Q: What does r²SCAN+rVV10 give for the reaction O-H* + O-SbCl2* → (O)2SbCl* + HCl (later ligand exchange; following O-H* + SbCl3 → O-SbCl2* + HCl; the grafted Sb is bonded to one O of the surface) on a-SiO$_{2}$ surface, OH coverage 4.1 nm⁻² (1.45 nm² surface cell) (remark: this method missed its lab check on barriers; one patch of a glass that a learned potential made)?
A: The activation barrier is 0.82 eV and the reverse barrier (from the adsorbed products) is 0.45 eV.